Simulation summary

2H-tantalum ditelluride | r²SCAN+rVV10 | B0: 34 GPa
In5Bi3 in I4/mcm | r²SCAN+rVV10 | B0: 48 GPa
Hf24N23 in #157 | r²SCAN | B0: 270 GPa
Ga4Si3P3N13 in P-43n | r²SCAN | B0: 186 GPa